{"formula": "SrMo6PS7", "sg": "P1", "case": "close dopant pair", "xc": "r2SCAN+D3(BJ)+SOC", "remark": "doubtful: the cells may differ in a second way, such as a distortion that only some of them made, so their differences needn't come from the stated change", "density of electronic states g(E) within roughly 0.4 eV on either side of the Fermi level [states/eV per atom]": 0.375}
{"formula": "Ta3B4", "sg": "Immm", "case": "Sn_Ta defect (7-fold site), 1/15 substitution", "xc": "DFT (r2SCAN)", "density of electronic states g(E) within roughly 0.4 eV on either side of the Fermi level [states/eV per atom]": 0.256}
{"formula": "Mo3ReS6Se2", "sg": "Pmm2", "xc": "rev-vdW-DF2", "remark": "doubtful: a reported test of magnetic order or of stability may not show what is said of it", "density of electronic states g(E) within roughly 0.4 eV on either side of the Fermi level [states/eV per atom]": 0.278}
{"formula": "Sr3Al2Si2", "sg": "C2/m", "xc": "DFT (PBEsol)", "density of electronic states g(E) within roughly 0.4 eV on either side of the Fermi level [states/eV per atom]": 0.365}
{"formula": "TiPt9Cu2", "sg": "P4/mmm", "case": "V_Pt× defect (site 4 of 4), simulation box of 48 atoms", "xc": "r2SCAN+SOC", "density of electronic states g(E) within roughly 0.4 eV on either side of the Fermi level [states/eV per atom]": 0.824}
{"formula": "Nb2Ru7Al5", "sg": "P2/m", "case": "Nb_Al× defect (next to 6 Al and 8 Ru), simulation box of 28 atoms", "xc": "mBEEF", "remark": "doubtful: the average over energy may be far from the value at the Fermi level itself, and can even change the other way", "density of electronic states g(E) within roughly 0.4 eV on either side of the Fermi level [states/eV per atom]": 0.370}
{"formula": "Ni9Zn2Sb", "sg": "P4/mmm", "xc": "DFT (PBEsol)", "density of electronic states g(E) within roughly 0.4 eV on either side of the Fermi level [states/eV per atom]": 1.060, "electron spin polarization in an energy window around E_F [%]": -29.63, "largest local magnetic moment (spin contribution) [μB]": 0.429}
{"formula": "A15 V3Ir", "sg": "Pm-3n", "xc": "OFR2", "density of electronic states g(E) within roughly 0.4 eV on either side of the Fermi level [states/eV per atom]": 0.784}